compound; space group; method; lowest zone-centre optic mode frequency (negative when imaginary) [cm-1]
In2Al2N3As; Pm; DFT (PBEsol); 57.49